tetragonal ordered Ni3In0.5Al0.5 (P4/mmm); r2SCAN meta-GGA; colour CIELAB (b*): 8
L21 MnCo2Si; r2SCAN meta-GGA; colour CIELAB (a*): 3